Calculated properties

AlB2-type MgB2 (P6/mmm, no. 191) by AM05 → bulk resistivity × MFP, c direction 10.50 10⁻¹⁶ Ω m²